Computed values

Task: estimate the derived from HSE06, and from the Bethe-Salpeter equation (on r2SCAN's bands, from G0W0's gap), with any spin-orbit correction result for molybdenum trioxide (MoO3) (R3) (gap: G0W0).
Answer: photon energy of the first bright exciton, with its try's spin-orbit shift 3.54 eV